DFT results

| Compound | Space group | Theory | Remark | Electron band mass [m_0] |
|---|---|---|---|---|
| Y3NbO7 | Cmmm | PW91 | doubtful | 0.88 |
| Al4AsSb3 | No. 215 | PBEsol | - | 0.17 |